Computed values

According to PBEsol ΔSCF on r2SCAN+rVV10 geometries, a Si atom (bonded to 3 Cl and Si, and to O of the surface) of intact adsorbed Si2Cl6 on bare (-111) surface of monoclinic ZrO2 (coverage 0.75 per nm²) (remark: its lab check passed, but had no case like this; at best metastable, as a reacted form is lower) has a Si 2p3/2 BE (vs. E_vac of the adsorbate-free surface, one-point calibration to experiment) of 107.40 eV. At the RPBE ΔSCF on r2SCAN+rVV10 geometries level, a Si atom (in Br3Si; bonded to 3 Br, and to Ti of the surface) of reacted SiBr4 (split into Br3Si (on Ti) and Br (on Ti)) on TiN(100) (clean surface) (coverage 0.86 per nm²) (remark: its lab check passed, but had no case like this; other products may be lower) shows a BE(Si 2p3/2) relative to the Fermi edge with single-line experimental calibration of 101.52 eV. At the r2SCAN ΔSCF on r2SCAN+rVV10 geometries level, a surface Si atom (bonded to 3 N, and to F of the adsorbate; 0.4 Å below the adsorbate-free surface's top heavy atom; one of 2 alike) beside intact adsorbed SiF4 on bare β-Si3N4(0001) (coverage 0.67 per nm²) (remark: its lab check passed, but had no case like this; the surface is metastable, as it has a lower form; partly dissociated, with a bond stretched by over 18%; at best metastable, as a reacted form is lower) shows a Si 2p3/2 BE (vs. E_vac of the adsorbate-free surface, one-point calibration to experiment) of 107.73 eV, a Si 2p3/2 chemical shift referenced to the substrate's own Si 2p3/2 line of 0.92 eV, a Si 2p3/2 BE shift from the substrate line (initial-state part only) of 0.74 eV and a final-state (screening) contribution to the Si 2p3/2 binding energy shift from the substrate line of 0.18 eV. At the HSE06 ΔSCF on r2SCAN+rVV10 geometries level, a surface Si atom (bonded to 4 O, and to Mo of the adsorbate; 1.4 Å below the adsorbate-free surface's top heavy atom) beside intact adsorbed Mo(C6H6)2 on dried amorphous SiO2 surface with strained, exposed Si and a free OH density of 1.4 nm⁻² (coverage 0.69 per nm²) (remark: its lab check passed, but had no case like this; one small patch, and a learned potential made the glass; the surface is metastable, as it has a lower form) shows a Si 2p3/2 BE (vs. E_vac of the adsorbate-free surface, one-point calibration to experiment) of 108.26 eV and a Si 2p3/2 chemical shift referenced to the substrate's own Si 2p3/2 line of -0.59 eV.